La4Gd2Pb2C (space group I4/mmm, no. 139) by r2SCAN+rVV10 → net spin moment 0.00 μ_B/atom
RbNbO2S (space group P4mm, no. 99) by r2SCAN+rVV10 → V/N 19.5 Å^3/atom
MoICl6 (space group C2/m, no. 12) by r2SCAN+U+rVV10 → maximum local magnetic moment 2.05 Bohr magnetons, magnetization 0.00 T, magnetic energy difference ΔE = E_other − E_FM (lowest-energy other order) -8 meV per magnetic atom
MnCr2O2F4 (space group P4_2/mnm, no. 136) by r2SCAN+U+rVV10 → formation enthalpy -2.67 eV atom⁻¹
PdRhO4 (space group P2/m, no. 10) by DFT (r2SCAN) → maximum local magnetic moment 0.43 Bohr magnetons, abs(P(E_F)) 66 %
Ta5Nb5B7C3 (space group Amm2) by DFT (PBE) → formation enthalpy -0.71 eV atom⁻¹
La2PdAs2 (space group P63/mmc) by r2SCAN+rVV10 → formation enthalpy -1.57 eV atom⁻¹
K2CdSnTe4 (space group I-42m, no. 121) by hybrid DFT (HSE06) → theoretical E_gap 1.38 eV
Na3RuO4 (space group C2/m) by DFT (r2SCAN) → maximum local magnetic moment 1.45 Bohr magnetons, magnetization 0.00 T, magnetic energy difference ΔE = E_other − E_FM (lowest-energy other order) -18 meV per magnetic atom
SrCa2WO6 (space group P2_1, no. 4) by hybrid DFT (HSE06) → theoretical direct band gap 4.84 eV, theoretical band gap with SOC 4.62 eV
Rb4Co3I12 (space group R-3m) by r2SCAN+U+rVV10 (remark: the magnetic order is undecided) → net spin moment 0.00 μ_B/atom
SrIrIn (space group Pnma), no spin by DFT (r2SCAN) → formation enthalpy -0.45 eV atom⁻¹